DFT results

Experimentally, Ni (Fm-3m) has a work function of 5.15 eV (clean metal electrode). With RPBE on rescaled PBEsol geometries, we obtain for the (221) face of nickel (Ni) (space group Fm-3m) (vicinal to (111), no surface reconstruction) (remark: not checked against measurements) an electron work function of 4.53 eV.
In the lab, TiN (Fm-3m) shows a work function of 4.7 eV. Calculations on the (335) face of titanium(III) nitride (TiN) (space group Fm-3m) (bulk-terminated steps on Ti-terminated (111) terraces, most stable edge termination in PBEsol at chemical potentials midway between the elemental limits, lowest-coordinated atom N (CN = 3), N excess of 1.3 per step period versus bulk plus terraces) with r²SCAN+rVV10 on rescaled PBEsol geometries (remark: not checked against measurements; run without spin, though a magnetic state lies lower) yield an electron work function of 4.38 eV.
With DFT-r2SCAN, we obtain for cleavage through a sheet of Sb on Rh sites in the (111) plane of Rh (space group Fm-3m) (4.0 Sb per nm² or 1 per 4 primitive cells of the plane, neutral cell, cut between atomic planes 2.19 Å apart, with Sb on the relaxed surface after cleaving) an electron work function (of the face with Sb) of 4.72 eV.